Computed values

At the rSCAN level, purple plague (AuAl2) (space group Fm-3m) (at 1.5 GPa) shows a density of states within about 0.2 eV of the Fermi level of 0.287 states/eV per atom and a mean Fermi velocity of 11.39 10⁵ m/s.